Compound  Symmetry  Case  Method  Remark  Result
LaCoNiGa5  Imm2  -  WC  doubtful: it includes the strain energy of another functional's geometry  E_form -0.53 eV atom⁻¹
V2Ir3Zn  P4/mmm  neutral V vacancy, 24-atom cell  r2SCAN meta-GGA  -  average nearest-neighbor outward relaxation at the defect site -0.072 Å; maximum host-atom displacement 0.263 Å
Fe5Pt2PdNi2 (110) surface  P4/mmm  7.4 Å slab  DFT (PBEsol)  -  workfunction 4.88 eV
LaPdGa  P-6m2  indium substituting for gallium (InGa), on 1 of 12 sublattice sites  HSE06 hybrid DFT  -  substitution energy 0.33 eV
zincblende gallium arsenide  F-43m  titanium substituting for gallium (TiGa), on 1 of 16 sublattice sites  HSE06 hybrid DFT  doubtful: it includes the strain energy of another functional's geometry  substitution energy 0.69 eV
rubidium calcium fluoride (101) surface  P4/mbm  14.5 Å slab  HSE06 hybrid DFT  -  γ_surf 0.62 J m⁻²
ScCoP  Pnma  -  r2SCAN meta-GGA  -  DOS near EF (about ±0.4 eV) 0.661 states/eV per atom
Cs2MgCdP2  P-4m2  neutral phosphorus-site vacancy (VP), 24-atom supercell, referenced to the pure elements  r2SCAN meta-GGA  -  energy of formation 3.04 eV
MoSi2-type Ti2Pd  -  scandium substituting for titanium (ScTi), on 1 of 18 sublattice sites  HSE12  -  DOS near EF (about ±0.4 eV) 0.474 states/eV per atom
Rb2RuCl5Br  I4mm  -  SevenNet-0 (machine-learned potential)  -  elastic stiffness constant C44 4.41 GPa; Hill-averaged Poisson ratio 0.349; longitudinal sound velocity vl (polycrystalline) 2.129 km s⁻¹; transverse sound velocity vt of the polycrystalline aggregate 1.024 km s⁻¹; Debye temperature from elastic constants 110.2 K
PdZrSb2 (100) surface  P4/nmm  8.5 Å slab  vdW-DF3-opt2  -  DOS near EF (about ±0.2 eV) 0.741 states/eV per atom
NaP2SbS6  P21  arsenic substituting for phosphorus (AsP) (site 1 of 2), on 1 of 8 sublattice sites  HSE06 hybrid DFT  -  substitution energy 0.94 eV